MACE-MPA-0 (machine-learned potential) run on Nb2CrRuN2 (P4mm) finished: elastic modulus C44 = 59.33 GPa, Poisson's ratio (Voigt–Reuss–Hill average) = 0.340, aggregate compressional wave velocity V_P = 6.382 km/s, shear sound speed (polycrystalline) = 3.146 km/s, Debye characteristic temperature from elastic data = 463.4 K